RPBE run on Mn substituting for Al at the Σ5 (210)[001] symmetric tilt grain boundary in CsCl-type RuAl, one solute atom per 1.19 nm² (remark: not checked against measurements) finished: segregation energy from a substitutional site in bulk RuAl (negative if bound) (most stable site) = -0.01 eV
r2SCAN meta-GGA run on β-Si3N4, C_N–C_N, charge-state-specific ground-state geometry (remark: the pair may not be bound; not checked against measurements) finished: relaxation volume (charge -2, Fermi level at the valence band top) = 7.8 Å³, relaxation volume (charge -2, Fermi level at the conduction band bottom) = 3.1 Å³, slope of the formation energy with tensile biaxial strain in the (001) plane (charge -2, Fermi level at the valence band top) = -132 meV/%, slope of the formation energy with tensile strain under uniaxial stress along [100] (charge -2, Fermi level at the valence band top, minimum over orientations) = -104 meV/%, slope of the formation energy with tensile strain under uniaxial stress along [100] (charge -2, Fermi level at the valence band top, maximum over orientations) = 80 meV/%
r²SCAN on HSE06 geometries run on 4H-SiC (space group P6_3mc, No. 186), O_C–Ga_Si, 4H polytype, charge 0, spin 1/2, on the hexagonal site of Si and the quasi-cubic site of C, about C1 symmetry, nucleus: C with 4 Si at 1.88 to 1.89 Å, 4.6 Å from the atom with the most spin finished: net spin on the atom (in its Voronoi cell) = 0.015 electrons
DD-PBE0 on HSE06 geometries run on Ge, Va_Ge–In_Ge, at the measured lattice, charge 0, spin 1/2, about C2h symmetry, nucleus: Ge with 4 Ge at 2.45 to 2.46 Å, 8.22 Å from the atom with the most spin, mean of 2 alike (remark: probably depends on the cell's size; sensitive to the k-mesh; the isotropic part lacks core polarization) finished: isotropic ⁷³Ge hyperfine coupling a = -6.09 MHz, axial ⁷³Ge hyperfine coupling b (A∥ = a + 2b) = -0.10 MHz
HSE06 hybrid DFT run on macedonite (PbTiO3), point defect Pt_Ti (remark: spin-orbit coupling matters here, and is left out; less sure for a partly filled d or f shell; the host's gap is unsure) finished: transition level above valence band (+1/0) = 0.21 eV, transition level below conduction band (+1/0) = 2.91 eV, transition level above valence band (0/-2) = 1.66 eV, transition level below conduction band (0/-2) = 1.46 eV, transition level above valence band (-2/-4) = 2.15 eV, transition level below conduction band (-2/-4) = 0.96 eV
HSE06 on r²SCAN geometries run on amorphous In-Ga-Zn oxide (In:Ga:Zn = 2:3:1), H atom (of a hydroxyl; nearest O at 0.980 and 1.84 Å; its O has Zn at 1.88 Å (which has 4 O), In at 2.11 Å (6 O)) at interstitial H (charge -1; as a hydroxyl; nearest metals Zn at 2.3 Å, Ga at 2.5 Å, In at 2.7 Å, In at 3.0 Å and Ga at 3.1 Å) (remark: such values missed their lab check, which had only other elements; a learned potential made the glass; it may ionize in a larger cell; metals trap two of the electrons, and in HSE06 such forms are almost never as stable as charge +1; includes a lasting rearrangement of the glass) finished: quadrupole coupling C_Q of ²H = 0.247 MHz, field-gradient asymmetry η = 0.06
DFT (PBEsol) run on Mg at the coincidence-site interface formed by Ru(0001) and wurtzite-type AlN(000-1) with N termination, one solute atom per 0.76 nm², with AlN strained 0.5% and 0.5% to fit a 4:3 surface-cell match at 30° rotation (remark: the same calculation in r2SCAN missed its lab check; an idealized interface, with no sites tried inside the AlN; includes a transfer of charge that parted faces wouldn't have) finished: Rice-Wang change in the work of separation per solute atom (negative if embrittling) (solute on the AlN fracture surface) = -3.12 eV
r²SCAN ΔSCF on r²SCAN+rVV10 geometries run on Al2O3 (amorphous, bare surface), surface Al atom (bonded to 3 O, and to Ru of the adsorbate; 0.5 Å below the adsorbate-free surface's top heavy atom) beside intact adsorbed RuCp2, surface concentration Γ = 0.90 nm⁻² (remark: its lab check passed, but had no case like this; one small patch, and a learned potential made the glass; a bond of the surface opens) finished: core-level Al 2p3/2 binding-energy shift (relative to the substrate's own line) = 0.19 eV, initial-state part of the Al 2p3/2 shift (relative to the substrate's own line) = 0.59 eV, final-state (screening) part of the Al 2p3/2 shift (relative to the substrate's own line) = -0.40 eV
CCSD(T)//ωB97X-D3(BJ) run on gas-phase dissociative ionization e⁻ + HNsBu2 → CH3CH2CH(CH3)NH + CH3CHCH2CH3⁺ + 2 e⁻, parent molecule: di-sec-butylamine finished: thermochemical threshold energy at 0 K = 10.73 eV
HSE06 on r²SCAN geometries run on amorphous In-Zn oxide (In:Zn = 2:1), O atom (bonded to 2 In and 1 Zn; 2.77 Å from the defect) at an O vacancy (charge +2; the missing O was bonded to 3 In and 1 Zn; nearest metals In at 2.3 Å, Zn at 2.4 Å, In at 2.7 Å, In at 2.8 Å and In at 3.0 Å) (remark: such values missed their lab check; a learned potential made the glass; includes a lasting rearrangement of the glass) finished: quadrupole coupling C_Q of ¹⁷O = 3.52 MHz
HSE06 on r²SCAN geometries run on amorphous indium zinc oxide with an atomic In:Zn ratio of 5:1, O atom (neighbours In at 2.11 Å (which has 5 O), In at 2.12 Å (6 O), In at 2.13 Å (4 O); 2.41 Å from the defect) at an O vacancy (charge +2; the missing O was bonded to 4 In; nearest metals In at 2.4 Å, In at 2.4 Å, In at 2.6 Å, In at 2.7 Å and In at 3.6 Å) (remark: such values missed their lab check; a learned potential made the glass; the sign means little, as η is near 1) finished: quadrupole coupling C_Q of ¹⁷O = -3.00 MHz, field-gradient asymmetry η = 0.92
DD-r²SCAN run on ZnTe (space group F-43m), P on Te's site next to a vacancy of Zn, in its lowest form at each charge (remark: not checked against measurements) finished: relaxation volume (charge -1, Fermi level at the valence band top) = -12.4 Å³, relaxation volume (charge -1, Fermi level at the conduction band bottom) = -29.3 Å³, slope of the formation energy with tensile biaxial strain in the (001) plane (charge -1, Fermi level at the valence band top, minimum over orientations) = -4 meV/%, slope of the formation energy with tensile biaxial strain in the (001) plane (charge -1, Fermi level at the valence band top, maximum over orientations) = 115 meV/%, slope of the formation energy with tensile strain under uniaxial stress along [110] (charge -1, Fermi level at the valence band top, minimum over orientations) = -12 meV/%, slope of the formation energy with tensile strain under uniaxial stress along [110] (charge -1, Fermi level at the valence band top, maximum over orientations) = 79 meV/%
r2SCAN meta-GGA run on AlN, N_i–S_N, Cs geometry, charge q = 0 finished: bond length S-N (at the defect, 72-site cell, one k-point) = 1.683 Å, net spin moment = 0 μB
harmonic transition-state theory on RPBE//rev-vdW-DF2 run on the reaction acac* + H2O2* → Hacac* + OOH* on Co(0001), Hacac: acetylacetone (enol), acac: acetylacetonate (remark: only an estimate, as no saddle converged; a reactant or product has no intact minimum; further bonds break past the saddle) finished: log10 of the forward rate constant in s⁻¹ (200 °C, per site at unit coverages) = 0.2, log10 of the forward rate constant in s⁻¹ (300 °C, per site at unit coverages) = 2.2, log10 of the forward rate constant in s⁻¹ (400 °C, per site at unit coverages) = 3.6
PBEsol ΔSCF on r²SCAN geometries run on GaN, Sc_Ga–F_N, charge 0, atom: F with 2 Ga at 1.92 to 2.13 Å and 1 Sc at 2.05 Å, part of the defect (remark: such values missed their lab check, which had only other elements) finished: core-level F 1s binding-energy shift (relative to F on N's site at charge +2) = -1.54 eV
RPBE ΔSCF on r²SCAN+rVV10 geometries run on bare W(110), C atom (bonded to 3 H and C; one of 2 alike) of intact adsorbed AlMe2(OiPr), coverage 0.88 per nm² (remark: not checked against measurements; at best metastable, as a reacted form is lower) finished: core-level C 1s binding-energy shift (relative to C bonded to 3 H and C in gaseous AlMe2(OiPr), after adding the adsorbate-free surface's work function) = -0.76 eV
r²SCAN molecular dynamics run on AlF3, F primary knock-on atom (PKA), α-AlF3 lattice, atom bound to 2 Al, 176-atom simulation cell, 0 K, knock-on along [-0.81 -0.19 1 0.1], 79° from the nearest bond direction, trajectory line passing 0.8 Å from the F atom 3.3 Å in front, single simulation with 35.7 eV given to the recoil finished: kinetic energy of the struck atom (at 342.26 fs) = 0.13 eV
harmonic transition-state theory on optB88-vdW//rev-vdW-DF2 run on BCl_ads → B_ads + Cl_ads on the (100) surface of rhodium (remark: the same calculation in rev-vdW-DF2 missed its lab check on barriers; the saddle has no imaginary mode on a rigid slab) finished: log10 of the forward rate constant in s⁻¹ (200 °C) = 9.0, log10 of the forward rate constant in s⁻¹ (300 °C) = 9.6, log10 of the forward rate constant in s⁻¹ (400 °C) = 10.0, log10 of the backward rate constant in s⁻¹ (300 °C, per site at unit coverages) = 4.6
r²SCAN+rVV10 with HSE06 band edges run on ordered Mg0.75Cd0.25Te (space group P-43m, No. 215), point defect P_Cd, chemically ordered alloy (remark: a charge may not be stable) finished: zero phonon line (hole capture at charge 0) = 1.52 eV, relaxation energy (hole capture at charge 0) = 0.75 eV, mean phonon energy (hole capture at charge 0) = 23 meV, lower bound on the Huang Rhys factor (hole capture at charge 0) = 33.2, classical barrier to nonradiative capture (hole capture at charge 0) = 0.20 eV, emission width at 300 K (hole capture at charge 0) = 0.48 eV
r²SCAN+rVV10 run on a free-standing (111) film of 5 cation layers cut from polar orthorhombic (Pca21) HfO2, polar axis c, with 4 × (O added as a peroxide) on each face per 45 Å² cell (remark: not checked against measurements; the relaxation didn't fully converge; without spin, though a triplet is lower in r2SCAN+rVV10) finished: effective coordination number in cation layer 1 (counted from the polarization's positive face) = 7.0, effective coordination number in cation layer 2 (counted from the polarization's positive face) = 6.8, effective coordination number in cation layer 3 (counted from the polarization's positive face) = 6.8, effective coordination number in cation layer 4 (counted from the polarization's positive face) = 6.6, effective coordination number in cation layer 5 (counted from the polarization's positive face) = 6.9
r²SCAN ΔSCF on r²SCAN+rVV10 geometries run on p(2×1)-O/Mo(110) (0.5 ML, threefold hollow), C atom (in C5HF6O2; bonded to 3 F and C; one of 2 alike) of reacted hexafluoroacetylacetone (enol) (split into C5HF6O2 (on Mo) and H (on O)), surface concentration Γ = 0.89 nm⁻² (remark: not checked against measurements; other products may be lower) finished: core-level C 1s binding-energy shift (relative to C bonded to 3 F and C in gaseous Hhfac, a mean over 2 such atoms, after adding the adsorbate-free surface's work function) = -2.64 eV, initial-state part of the C 1s shift (relative to C bonded to 3 F and C in gaseous Hhfac, a mean over 2 such atoms, after adding the adsorbate-free surface's work function) = -0.13 eV, final-state (screening) part of the C 1s shift (relative to C bonded to 3 F and C in gaseous Hhfac, a mean over 2 such atoms, after adding the adsorbate-free surface's work function) = -2.51 eV
DFT (PBEsol) run on ZB AlN containing 16.7% zinc and 16.7% germanium (cation basis), no applied stress, one SQS realization with cell contents Al32Zn8Ge8N48 (remark: the same calculation in HSE06 missed its lab check) finished: calculated band gap (counting any defect levels) = 2.19 eV
r2SCAN meta-GGA run on amorphous indium zinc oxide with an atomic In:Zn ratio of 1:5, In atom (bonded to 4 O; 3.69 Å from the defect) at an O vacancy holding one H (charge +1; as H on metal; the missing O was bonded to 2 In and 2 Zn; nearest metals Zn at 1.9 Å, In at 2.2 Å, In at 2.4 Å, Zn at 2.7 Å and Zn at 3.6 Å) (remark: such values missed their lab check, which had only other elements; a learned potential made the glass) finished: quadrupole coupling C_Q of ¹¹⁵In = -216 MHz, field-gradient asymmetry η = 0.25
PBEsol on r²SCAN geometries run on TiN (space group Fm-3m), K migration by the vacancy mechanism, on Ti's site, paired with a vacancy of Ti (remark: not checked against measurements; activation energies built on it missed their lab check) finished: migration barrier (in all three dimensions) = 3.72 eV, top of the highest hop in which the guest moves (above the lowest guest-vacancy pair) = 2.16 eV
DD-PBE0 on HSE06 geometries run on beta-Ga2O3 (space group C2/m, No. 12), Ti_Ga–Ge_Ga, charge +1, spin 1/2, on the Ga site with 4 O at a mean 1.84 Å and the Ga site with 6 O at a mean 2.00 Å, about C1 symmetry, nucleus: Ga with 6 O at 1.93 to 2.07 Å, 3.05 Å from the atom with the most spin (remark: rough, as it's sensitive to the k-mesh; the isotropic part lacks core polarization) finished: isotropic ⁶⁹Ga hyperfine coupling a = 119 MHz, axial ⁶⁹Ga hyperfine coupling b (A∥ = a + 2b) = 1.43 MHz
G0W0@ωB97X-D3(BJ)//ωB97X-D3(BJ) run on gaseous ZnMe(hmds), name: (bis(trimethylsilyl)amido)(methyl)zinc (remark: not checked against measurements) finished: binding energy of occupied level 8 (counted from the highest, with levels of like energy grouped) = 13.5 eV, binding energy of occupied level 9 (counted from the highest, with levels of like energy grouped) = 13.6 eV, binding energy of occupied level 10 (counted from the highest, with levels of like energy grouped) = 13.8 eV, binding energy of occupied level 11 (counted from the highest, with levels of like energy grouped) = 14.0 eV, binding energy of occupied level 12 (counted from the highest, with levels of like energy grouped) = 14.2 eV, binding energy of occupied level 13 (counted from the highest, with levels of like energy grouped) = 14.5 eV
HSE06-D3(BJ)//r²SCAN+rVV10 run on Si0.5Ge0.5(100)-(2×1), with one Cl on each dimer atom, etch step (*Si)SiCl3 → *SiCl + SiCl2(g) (SiCl2 leaving; once the site has reacted with 2 HCl), at the Si that starts bonded to Cl at 2.04, Cl at 2.04, Cl at 2.04 and Si at 2.38 Å, whose 2.04 Å bond breaks, whose 2.38 Å bond breaks, 1.22 nm² cell (remark: r2SCAN+rVV10 missed its lab check on barriers; includes the strain of a crowded layer; may include the relief of strain in an etched pit; one random arrangement of the alloy) finished: reverse barrier (from the adsorbed products) = 0.44 eV
r2SCAN meta-GGA run on TiAl (space group P4/mmm, No. 123), point defect Ar_i, preferred site, Ar with 1 Al and 4 Ti as neighbors, host Al displaced from regular lattice positions (remark: run without spin, though r2SCAN would give the crystal moments) finished: vibrational energy ħω of Ar in the fixed host (lowest of three modes) = 32 meV, vibrational energy ħω of Ar in the fixed host (middle of three modes) = 32 meV, vibrational energy ħω of Ar in the fixed host (highest of three modes) = 41 meV
r²SCAN+rVV10//rev-vdW-DF2 run on SiH4* → SiH3* + H* step on Si-terminated TaSi2(10-12) at a CH3O precoverage of 7.9 nm⁻², lateral cell area: 1.53 nm² (remark: the same calculation in rev-vdW-DF2 missed its lab check on clean surfaces' barriers; the layer has a lower arrangement that the search missed; the surface itself rearranges; counts from the reactant's rearranged layer; the top may be too high, as its layer is in a higher form than the reactant's; the search may have missed a lower arrangement of the layer; may include a further rebuilding of the surface; it binds differently on the clean surface) finished: energy of the transition state less that on the clean surface, both relative to the gas = 0.76 eV
DLPNO-CCSD(T)/CBS//B3LYP-D4 plus ωB97M-V/SMD solvation with no outer waters run on the aqueous equilibrium [TaO(OH)4(H2O)]⁻ + C6H6O ⇌ [Ta(C6H5O)(OH)5]⁻ + H2O, ligand, in any protonation state: phenolate (remark: not checked against measurements, and ωB97M-V/SMD's mean absolute error on binding constants is 9.3 log units) finished: log10 of the equilibrium constant at 25 °C = -1.5
r²SCAN+rVV10 run on a single F adatom on Al(100) finished: distance to the nearest Al atom (at its lowest site) = 1.86 Å, height above the clean surface's outermost atom (at its lowest site) = 1.23 Å, magnitude of its Hirshfeld spin moment (at its lowest site) = 0.00 μB
binary-encounter-Bethe (BEB) theory on G0W0 levels//ωB97X-D3(BJ) run on gaseous SiHBr, name: bromosilylene (remark: this method missed its lab check) finished: peak total electron-impact ionization cross section = 8.67 Å²